{"compound": "bare amorphous Al2O3", "system": "one impact of a neutral 15 eV Ar atom, incident along the normal, on a line that passes 0.79 Å from O 0.6 Å below the top and 0.88 Å from Al 1.2 Å below the top, slab at 0 K, depths below the host's highest atom, negative above it", "method": "r2SCAN molecular dynamics", "remark": "the total energy wasn't well conserved; one trajectory, not a mean; a learned potential made the glass", "kinetic energy of the slab (at 70.8 fs) [eV]": 6.92, "kinetic energy of the slab (at 93.1 fs) [eV]": 6.79, "kinetic energy of the slab (at 117.1 fs) [eV]": 6.18, "kinetic energy of the slab (at 159.1 fs) [eV]": 5.25, "kinetic energy of the slab (at 537.1 fs) [eV]": 1.80}
{"compound": "inward diffusion of O at the ferromagnetic Co(0001) surface", "system": "most weakly bound atom of a 4.2 atoms/nm² O adlayer (2 per cell), the rest remaining adsorbed, from its most stable subsurface site within 2.15 Å of the surface to its most stable site at a depth of 2.15–4.3 Å", "method": "r2SCAN+rVV10 on rescaled rev-vdW-DF2 geometries", "remark": "not checked against measurements; a lower route may have been missed", "overall barrier (without zero-point energy) [eV]": 1.33}
{"compound": "ZrSiO4", "space_group": "I41/amd", "system": "F on O's site next to interstitial H, charge +1, spin 1/2, about C1 symmetry, nucleus: O with 1 Si at 1.61 Å and 2 Zr at 2.21 to 2.23 Å, 2.21 Å from the atom with the most spin", "method": "DD-PBE0 on HSE06 geometries", "remark": "this charge is never the stable one; the sign means little, as η is near 1", "quadrupole coupling eQVzz/h of ¹⁷O [MHz]": -2.67}
{"compound": "zinc-blende cadmium telluride", "space_group": "F4̄3m", "system": "In_Cd–V_Te center, charge -1, atom: Cd with 1 Cd at 2.78 Å and 3 Te at 2.95 to 3.24 Å, 2.1 Å from the defect", "method": "r2SCAN ΔSCF", "remark": "such values missed their lab check, which had only other elements", "core-level Cd 3d binding-energy shift (relative to the perfect crystal) [eV]": -0.64, "initial-state part of the Cd 3d shift (relative to the perfect crystal) [eV]": -0.53, "final-state (screening) part of the Cd 3d shift (relative to the perfect crystal) [eV]": -0.11}
{"compound": "α-gallium nitride", "system": "Mn_Ga–V_Ga center, charge 0, spin 5/2, about Cs symmetry, nucleus: Mn with 4 N at 1.72 to 1.98 Å, part of the defect and with the most spin", "method": "PBEsol on HSE06 geometries", "remark": "not checked against measurements; may be spin-contaminated; not a gapped ground state in this method", "quadrupole coupling eQVzz/h of ⁵⁵Mn [MHz]": 58.3}
{"compound": "aluminum antimonide", "space_group": "F4̄3m", "system": "fully relaxed (111)[11̄0] shear deformation", "method": "DFT-r2SCAN", "remark": "this method missed its lab check", "ideal shear strength (first peak of the true stress) [GPa]": 5.16, "ratio of the ideal strength to the shear modulus": 0.192}
{"compound": "surface step Si₃H₈* → SiH₃SiH₂SiH₂* + H* on the Ni termination of δ-Ni₂Si(100) (cell axes b < a < c) covered beforehand with 5.7 CO per nm²", "system": "slab area 1.05 × 10⁻¹⁴ cm² per cell", "method": "harmonic transition-state theory on r2SCAN+rVV10//rev-vdW-DF2", "remark": "the same calculation in rev-vdW-DF2 missed its lab check on clean surfaces' barriers; the layer rearranges into a higher form than its reference, and a lower one may exist; it may split as it lands", "log10 of the forward rate constant in s⁻¹ (200 °C)": 12.7, "log10 of the forward rate constant in s⁻¹ (300 °C)": 12.7, "log10 of the forward rate constant in s⁻¹ (400 °C)": 12.8}
{"compound": "GaAs", "space_group": "F-43m", "system": "interstitial Li at the perfect screw dislocation, Burgers vector 1/2⟨110⟩, line along ⟨110⟩, core structure: glide set, reconstructed with a double period, one defect per 16.0 Å of line", "method": "DFT-r2SCAN", "remark": "not checked against measurements", "transition level above the bulk valence band (+1/0, at the core) [eV]": 0.32, "transition level above the bulk valence band (0/-1, at the core) [eV]": 0.58}